W4 supported on trimethylsilylated α-cristobalite SiO₂(101) with OSiMe3 and OH surface densities of 2.4 and 2.4 nm⁻², respectively (minimum-energy surface-parallel geometry) was studied in r²SCAN+rVV10 (remark: may include a change of the surface itself; an atom lies within the surface; the flat form isn't level), where its minimum W–W distance within the cluster equals 2.25 angstrom, its shortest interatomic distance to H in the surface equals 2.09 angstrom, its Bader net charge on the supported cluster (positive = electron-deficient) equals 0.27 e, its net spin magnetisation of the cluster by Hirshfeld partitioning equals 0.0 μB and its metal–support adhesion energy of the whole cluster, with the free cluster held in its adsorbed shape (positive if bound) equals 1.87 eV. An In atom (with a share of the trapped electrons; neighbours O at 2.14, 2.17, 2.21 and 2.37 Å; nearest metal Ga at 2.63 Å; 2.1 Å from the defect) at an O vacancy holding one H (charge -1; as H on metal; the missing O was bonded to 2 In, 1 Ga and 1 Zn; nearest metals Ga at 1.6 Å, In at 2.1 Å, In at 2.2 Å, Zn at 2.9 Å and Zn at 3.0 Å) in In-Ga-Zn oxide (amorphous, 3:2:1 metal atomic ratio) was studied in r²SCAN ΔSCF (remark: not checked against measurements; a learned potential made the glass; it may ionize in a larger cell; metals trap two of the electrons, and in HSE06 such forms are almost never as stable as charge +1; without the cell's charged background, about 0.2 eV higher per unit of positive charge), where its ΔE_B(In 3d) with respect to the pristine-film In average equals -0.60 eV. An O atom (bonded to 1 In and 3 Zn; 2.64 Å from the defect) at an O vacancy with one H 2.6 Å away (charge +1; as H on metal; the missing O was bonded to 1 In and 3 Zn; the metals nearest to the vacant site are Zn at 2.4 Å, Zn at 2.6 Å, Zn at 2.7 Å, In at 2.9 Å and Zn at 3.1 Å) in amorphous In-Zn oxide (In:Zn = 1:5) was studied in LAK on r²SCAN geometries (remark: such values missed their lab check; a learned potential made the glass; includes a lasting rearrangement of the glass), where its NQCC C_Q for ¹⁷O equals -1.95 MHz. Within HISS, As on N's site in wurtzite AlN (space group P63mc) (net spin 1 μB at charge +1 and 0 μB at charge 0) (remark: such values missed their lab check) is found to have an E(q = +1, R_eq of q = 0) − E(q = +1, R_eq of q = +1) of 0.82 eV, a S (q = +1, from the q = 0 geometry) of 16, an effective phonon energy ħΩ in charge state +1, along the +1/0 configuration coordinate of 42 meV, an E(q = 0, R_eq of q = +1) − E(q = 0, R_eq of q = 0) of 0.96 eV, a S (q = 0, from the q = +1 geometry) of 16 and an effective phonon energy ħΩ in charge state 0, along the +1/0 configuration coordinate of 53 meV. Within HSE06 ΔSCF on r²SCAN+rVV10 geometries, an F atom (bonded to Ge of the surface; accepting an H bond from F) of reacted F2 (split into HF (with H from the slab, with no bond to the surface) and F (on Ge)) on (2×1)-reconstructed Ge(100) surface with each dimer atom capped by one H (adsorbate coverage of 0.78 per nm²) (remark: not checked against measurements; other products may be lower) is found to have a BE(F 1s) − BE(F 1s, F bonded to F in F₂ gas) of -7.44 eV. Within B3LYP-D4/C-PCM, the fifth transition state in the aqueous cleavage of the Si-N bond of Si(NH2)3-NH2 (a cluster model of silicon nitride) by H3PO4 (4 further explicit waters, etchant at 1 mol/L, associative path; at this point: H transfer) is found to have a Si–N_LG distance (LG: leaving group) of 1.990 angstrom and an imaginary-mode frequency ν_i (magnitude) of 213 cm-1. Within RPBE, diffusion of the Mo vacancy along the coincidence interface of tetragonal MoSi2(110) with N-terminated TiN(111) (commensurate 4:9 interface supercell, rotated 0.1°, TiN strained 0.9%/0.6%) (remark: the same calculation in r2SCAN missed its lab check; an idealized interface; not relaxed in its magnetic state) is found to have a migration energy along [1̄11] of 1.72 eV, an E_m (in-plane, ⊥ [1̄11]) of 1.72 eV, a migration barrier along the easiest direction, referenced to bulk of -3.61 eV and a migration barrier in the easiest direction minus the bulk's, plus the segregation energy of -6.38 eV. La-site Nb in rhombohedral LAO was studied in DFT-r2SCAN, where its Bader charge of the Nb atom in charge state +2 equals 2.82 e, its Bader charge of the Nb atom in charge state +1 equals 2.41 e, its Bader charge of the Nb atom in charge state 0 equals 2.00 e and its Bader charge of the Nb atom in charge state -1 equals 1.65 e. The band of the bend of SiH bonded to two Ge and Si (the higher in wavenumber of 2 such; one mode per cell) at the reacting site after the step SiH2* → SiH* + H* (bridging neighbouring atoms of two dimers in one row (Ge and Ge)) on otherwise clean Si(001)-2×1 (2.4 nm² cell) was studied in rev-vdW-DF2 (remark: not checked against measurements; the product may have lower forms), where its infrared band strength per cell for out-of-plane polarisation equals 0.0 km/mol. Within DFT-r2SCAN, Ga-site Nb in β-gallium(III) oxide (octahedral Ga site, charge state +1, 1 unpaired electron) is found to have an on-site spring constant k_min of niobium in the most compliant direction of 20.8 eV/Å², an on-site force constant of Nb along the intermediate principal axis of 25.8 eV/Å² and a largest eigenvalue of the on-site force-constant matrix of Nb of 33.2 eV/Å². Within HISS, (N_O + H) near the a-SiO₂/a-InGaZnO₄ interface (model 2) (z = 6.4 Å into amorphous InGaZnO₄, with z = 0 at interface 1) (remark: one site in one model; includes a wider rearrangement of the stack; an unsure charge correction; its depth differs with its charge; the same calculation in HSE06 missed its lab check) is found to have a thermodynamic charge-state transition energy (+6/+5) measured from the valence band top of amorphous InGaZnO₄ of 1.20 eV and a thermodynamic charge-state transition energy (+5/0) measured from the valence band top of amorphous InGaZnO₄ of 2.08 eV. Zr-site La in monoclinic zirconium dioxide (space group P2₁/c, No. 14) (net spin moment: 2 μB for charge +1, 1 μB for charge 0) was studied in r²SCAN + one-dimensional multiphonon theory with HSE06 coupling (remark: the same atoms are lower as another defect; one charge would lose its carrier to a band; the host also self-traps holes; from an extrapolated curve; such values missed their lab check badly, and real capture can be far faster), where its σ_p(T = 300 K) for direct multiphonon capture of a hole at a defect of charge 0 equals 6.5e-18 cm².